Ba2GaNbO6 [#123] / r2SCAN (remark: without LO-TO splitting) / highest optical phonon frequency at Γ: 689 cm⁻¹
PtAuSn6 [#148] / PBEsol (remark: without LO-TO splitting) / highest optical phonon frequency at Γ: 174 cm⁻¹